crystal; space group; system; method; remark; result
NaMn3AlO8; P-1; (1-10) face; DFT (r2SCAN); -; valence band maximum below the vacuum level 6.06 eV
La2ZnNiS6; Pc; -; r²SCAN+rVV10; the magnetic order is undecided; total magnetic moment per atom 0.03 Bohr magnetons per atom
Zn2Co3AlS8; P-43m; (210) face, no spin; DFT (r2SCAN); may be polar; surface energy 1.08 J/m^2
CeCoB4; Pbam; compare: structure; PBEsol against the same structure relaxed again; -; E − E_ref (PBEsol, ref: lower-energy structure in the trial report) 47 meV per atom
Ti2SiC; P6_3/mmc; (10-12) face; DFT (r2SCAN); -; workfunction 3.33 eV
In2TaO5; C2/c; -; DFT (r2SCAN); -; enthalpy of formation -2.33 eV per atom
V2WO7; Cm; -; r²SCAN+U; -; V/N 12.4 Å^3/atom
Al2MoBO6; Pnma; -; r²SCAN+U; -; bulk modulus K 217 GPa
ordered Zr0.5Ti1.5Mn3Co; P3m1; -; DFT (r2SCAN); -; bulk modulus K 107 GPa
In4B; R-3m; -; DFT (r2SCAN); -; enthalpy of formation 0.10 eV per atom
BaCoO2; I-42d; -; DFT (r2SCAN); -; "density 6.20 g/cm^3; ΔE vs. competing phases 92 meV per atom; cohesive energy Ec 5.04 eV per atom"
La2CuIn; Fm-3m; -; DFT (PBEsol); -; total magnetic moment per atom 0.00 Bohr magnetons per atom